gas-phase reaction WCl6 + H2 → WHCl5 + HCl by PBE0-D3(BJ) (remark: not checked against measurements) → ΔH_298K for the reaction 70.2 kJ mol⁻¹, ΔS(298 K, 1 bar) for the reaction 59 J/(mol K)
reaction Ru(C2H5)Cp(CO)2* → Ru(C2H5)Cp(CO)* + CO* on Ru(0001) precovered with 5.0 C2H5 per nm², surface cell area 1.59 nm² by RPBE//rev-vdW-DF2 (remark: the layer rearranges into a higher form than its reference, and a lower one may exist; the search may have missed a lower arrangement of the layer; it binds differently on the clean surface) → difference in gas-referenced transition-state energy between the covered and clean surfaces (covered − clean) 3.52 eV
reaction of the OH⁻ ion with Ge(SiH₃)₂(OH)-H (a cluster model of SiGe) in water that breaks the Ge-H bond, 3 further explicit waters, etchant at 1 mol/L, a second alternative to the lowest path found, direct path with no adduct by ωB97M-V/C-PCM//B3LYP-D4 (remark: this method missed its lab check; ωB97M-V's barriers for Ge and SiGe are far above those from measured etch rates) → Gibbs free energy of activation ΔG‡ at 25 °C for the greatest climb from the reactants or any previously reached minimum 108.0 kJ mol⁻¹
antipolar Pbca Hf₀.₅Zr₀.₅O₂ (210) slab in vacuum (3 cation layers), hkl relative to a 10.0 Å × 5.2 Å × 5.1 Å cell, alternating Hf and Zr cation planes, unpassivated by one-shot HSE06 on r2SCAN+rVV10 orbitals and geometries (remark: this method missed its lab check; it may have no barrier to the lower form; only metastable; the k-mesh can miss a band edge) → depth of the bulk valence band maximum below the average of the two surface vacuum levels 6.91 eV
SiI₄ adsorbate on Mo₃Si(110), Si-terminated by optB88-vdW//rev-vdW-DF2 (remark: the same calculation in rev-vdW-DF2 missed its lab check; some starts fell apart, so it may be short-lived) → energy of adsorption (negative = exothermic) -2.56 eV, reaction energy to form it from the gases HI, SiH₄ and H₂ -5.30 eV
gas-phase dissociative electron attachment e⁻ + GeH3(OMe) → GeH3⁻ + OCH3 by ωB97M-V//ωB97X-D3(BJ) (remark: not checked against measurements) → thermochemical threshold Eth(0 K) 2.00 eV
the reaction Co(EtCp)2* → Co(cyclo[C(CHCH3)CHCHCHCH])(EtCp)* + H* on Al/Co-terminated CoAl(110) precovered with 1.9 CH3CH(CH2)CH3 per nm², 1.6 nm² cell by harmonic transition-state theory on r2SCAN+rVV10//rev-vdW-DF2 (remark: the same calculation in rev-vdW-DF2 missed its lab check on clean surfaces' barriers; the program warned about an electronic state; any barrier to entering the layer is left out; the slab's lower magnetic state isn't used; may be too fast, as any rise to the separated fragments isn't counted) → log10 of the reactive uptake coefficient at 300 °C, excluding site blocking by the layer -0.1
(10-10) 180° domain wall in wurtzite Zn₀.₈₃₃Be₀.₁₆₇O, IDB* (zigzag) domain wall, one random supercell of 216 sites, no configurational averaging by HSE06 on r2SCAN+rVV10 geometries (remark: not checked against measurements) → wall energy 142 mJ/m², mean energy barrier for one-step propagation of a planar domain wall 271 mJ/m²
aminated m-HfO₂(001) (3.8 μ-NH₂ and 3.8 μ-OH per nm²), reaction O-H* + SiMe3(NMe2) → O-SiMe3* + HNMe2 (SiMe3(NMe2) = (dimethylamino)trimethylsilane), 1.06 nm² supercell by rev-vdW-DF2//r2SCAN+rVV10 (remark: r2SCAN+rVV10 missed its lab check on barriers; a lower path may exist; the slab has a lower form) → transition-state energy relative to the adsorbed state 2.04 eV, ETS relative to the separated reactants 1.44 eV
a free-standing (001) film of 6 cation layers cut from monoclinic (P21/c) HfO2, 2×1 cell, bare, doped with 2 Al for Hf and 1 O vacancy per 53 Å² cell, dopants in the outermost cation layer by r2SCAN+rVV10 (remark: not checked against measurements; the k-mesh can miss a band edge) → depth of the valence band maximum below the vacuum level of the face near the dopants 7.56 eV, ionization energy at the surface far from the dopants 7.17 eV, electron affinity χ on the dopant side 3.61 eV, far-side electron affinity 3.22 eV, theoretical bandgap energy (counting any surface states) 3.95 eV
the gas-phase dissociation GeO⁺ → Ge + O⁺ by ωB97M-V//ωB97X-D3(BJ) (remark: not checked against measurements; unsure, as CCSD(T) disagrees; an atom's spin-orbit lowering may be too small) → energy change on dissociation at 0 K 9.71 eV
second transition state in the aqueous cleavage of the Si-N bond of Si(OH)3-NHSi(OH)3 (a cluster model of silicon nitride) by HF with H3O⁺, 3 further explicit waters, etchant at 1 mol/L, its parts already together, associative path; at this point: Si-N breaks by ωB97M-V/SMD//B3LYP-D4 → Si(central)–N(leaving) Wiberg index 0.22, intrinsic atomic orbital partial charge on the central silicon atom 1.94 e, IAO atomic charge on the departing N atom -1.01 e